InAl7N8 (Cm), beryllium substitutional on aluminum, ordered-alloy cell, site 4b, N coordination number 4, mean interatomic distance to these N atoms 1.89 Å by DD-RSH-CAM -> distance from the Be atom to its nearest neighbour, N (charge +1) 1.73 Å, displacement of the Be atom from the lattice site (charge +1) 0.33 Å, distance from the Be atom to its nearest neighbour, N (charge 0) 1.67 Å, displacement of the Be atom from the lattice site (charge 0) 0.48 Å, distance from the Be atom to its nearest neighbour, N (charge -1) 1.77 Å, displacement of the Be atom from the lattice site (charge -1) 0.04 Å